First-principles data

Formula, Symmetry, Case, Method, Remark, Result
reaction Ti(N(CH3)2)3Cp(g) + 2 SiCl4(g) + 5 H2(g) → TiSi2(s) + 3 CH3NCH2(g) + 5/2 C2H4(g) + 8 HCl(g), -, -, r2SCAN+rVV10//rev-vdW-DF2, "this method missed its lab check, putting depositions too far uphill", "reaction energy (electronic) 10.96 eV; thermodynamic driving force as ΔG of reaction at 200 °C, each gas at 1 bar 6.26 eV; thermodynamic driving force as ΔG of reaction at 300 °C, each gas at 1 bar 5.32 eV; thermodynamic driving force as ΔG of reaction at 400 °C, each gas at 1 bar 4.39 eV"
zinc telluride, "F-43m, No. 216", C_i, r2SCAN+rVV10 with HSE06 band edges, a lower state may be missing, "ZPL for capture of a valence-band hole (initial charge state -1) 1.22 eV; d_FC (hole capture, initial charge state -1) 0.36 eV; average phonon energy for hole capture in charge state -1 30 meV; classical energy barrier for hole capture by multiphonon emission at charge -1 0.51 eV; spectral width of the emission at T = 300 K (h⁺ capture, initial q = -1) 0.34 eV"
Al(CH3CH(CH2)CH3)2(CH3CH(CH3)O) adsorbed on Al-terminated Al3Ti(110), -, -, detailed balance with unit sticking on rev-vdW-DF2, "this method missed its lab check on binding energies; some starts fell apart, so it may be short-lived", log10 of the rate constant for desorption in s⁻¹ at 200 °C -1.8; log10 of the rate constant for desorption in s⁻¹ at 300 °C 1.8; log10 of the rate constant for desorption in s⁻¹ at 400 °C 4.3
a free-standing (001) film of 12 cation layers cut from polar orthorhombic (Pca21) ZrO2, -, "polar axis c, with 1 × (OH⁻ added on the positive face and H⁺ added on the negative face) per 27 Å² cell", r2SCAN on r2SCAN+rVV10 geometries, "not checked against measurements; rough, as the bare film leaves this phase", "H2O adsorption energy per pair of charges placed on the faces, relative to the clean slab (negative if exothermic) -1.652 eV"
"OH-terminated m-HfO2(-111) (terminal OH: 2.3 nm⁻², bridging OH: 2.3 nm⁻²)", -, "O atom (in CH3O3S; bonded to S) of reacted MeSO3H (split into CH3O3S (on Hf) and H (on O)), coverage = 0.76/nm2", r2SCAN+rVV10, other products may be lower, bonded O–S distance 1.44 Å; Δz above the uppermost heavy atom of the adsorbate-free surface 1.6 Å
wurtzite gallium mononitride, -, "F_i, spin state with total moment 1 μB for defect charge 0 and 0 μB for defect charge -1", HISS, one charge is never the lowest (negative U); such values missed their lab check, "effective vibrational energy ħΩ of the charge 0 state along the 0/-1 configuration coordinate 21 meV; Franck–Condon shift d_FC in charge state -1, from the geometry of charge state 0 2.04 eV; S (q = -1, from the q = 0 geometry) 48; effective vibrational energy ħΩ of the charge -1 state along the 0/-1 configuration coordinate 40 meV; spectral width of the emission at T = 0 K (e⁻ capture, initial q = 0) 0.39 eV"
first intermediate in the aqueous cleavage of the Si-N bond of Si(OH)2F-NHSiH3 (a cluster model of silicon nitride) by acid hydrolysis with H3O⁺, -, "3 further explicit waters, etchant at 1 mol/L, associative path; at this point: adduct", B3LYP-D4/C-PCM, -, distance between the central Si and the leaving N 1.936 Å
pristine (0001) facet of α-phase Al2O3, -, "surface O atom (bonded to 2 Al, and to Ge of the adsorbate; 0.1 Å above the adsorbate-free surface's top heavy atom) beside reacted GeCl4 (split into Cl3Ge (on Al and O) and Cl (on Al)), coverage = 0.73/nm2", r2SCAN ΔSCF on r2SCAN+rVV10 geometries, "its lab check passed, but had no case like this; other products may be lower", O 1s XPS binding energy referred to the vacuum level of the surface before adsorption and calibrated to a single measured peak 537.31 eV; O 1s BE shift from the substrate signal 1.97 eV; initial-state contribution to the O 1s core-level shift relative to the substrate peak 2.16 eV; screening component of the substrate-referenced oxygen 1s binding-energy shift -0.19 eV